DFT results

[PBEsol] Pt₆Si₆Zr [P6/mmm], pressure: 10 GPa: electronic density of states near the Fermi level (within about 0.4 eV) = 0.449 states/eV per atom
[revPBE+D3(BJ)] AgAlSSe [R3m], (0001) biaxial strain, ε∥ = +3%, ε⊥ = 0: frequency of the lowest Γ-point optical mode (negative values denote imaginary frequencies) = 42.68 cm-1
[GFN1-xTB (tight binding)] inverse spinel Ga₂MgO₄ [Imma]: V/N = 11 Å3/atom
[TPSS] zinc-blende CdSe [F-43m]: Poisson's ratio from the Hill-averaged bulk and shear moduli = 0.381, speed of sound (longitudinal, polycrystalline) = 3.792 km s⁻¹, shear sound speed (polycrystalline) = 1.663 km s⁻¹, elastic-constant Debye temperature TD = 180.3 K [expt.: CdSe (P63mc): Poisson's ratio = 0.37, longitudinal speed of sound = 3.86 km/s (300 K), transverse speed of sound = 1.54 km/s (300 K), Debye temperature = 181 K]
[PBEsol] Ti2TaVC4 [C2/m]: d_min(Ti–first shell) = 2.120 Å, maximum first-shell bond length around titanium = 2.189 Å
[MACE-MPA-0 (machine-learned potential)] Cd₃MgO₈Zn₄ [P3m1]: bulk modulus = 106 GPa
[PBEsol] ClNPt₂ [P4̄m2], -1.6% equibiaxial strain in (001): average in-plane normal stress (+ tensile, − compressive) = -2.640 GPa
[HSE06@PBE] GeSeSnTe, nanosheet, uniaxial strain εxx = +2%, x ∥ shortest lattice vector (remark: doubtful): EA = 3.9 eV
[PBE] CuAu-ordered AsGa₂P: CBM effective mass = 0.08 m₀
[r2SCAN] CdPbTe₂ [I4/mcm], pressure: 4.5 GPa: V/N = 28 Å3/atom
[PBE] AlAs₂Ga₂P [P3m1]: theoretical minimum direct energy gap = 0.829 eV
[PBEsol] Sb3InO4Se2 [Amm2], at 8 GPa: a-axis lattice constant = 5.142 Å, lattice parameter b = 5.146 Å, cell length c = 11.49 Å, volumetric mass density = 7.666 g/cm^3, mean NN distance = 2.315 Å
[r2SCAN+rVV10] GeSb2SeTe3, sheet, +2% uniaxial strain along a shortest lattice vector, other dimensions held: theoretical E_gap = 0.7 eV
[rigid-ion Morse (force field)] Ca₃O₄Zn [P6̄m2] (remark: without LO-TO splitting): highest-frequency Γ mode without LO–TO splitting = 678 cm-1
[PBE] Cl₂Pb [P4₂/mnm], in the CaCl₂ lattice: hole effective mass (harmonic mean over directions) = 1.010 m₀
[r2SCAN] Sn2S3Se, sheet, +1.5% uniaxial strain along a shortest lattice vector: E_vac − E_VBM = 6.6 eV